Simulation summary

## Zn2NiO3 in P-3m1, -3% biaxial strain in the (0001) plane
PBE results
out-of-plane strain normal to (0001): 2.836 %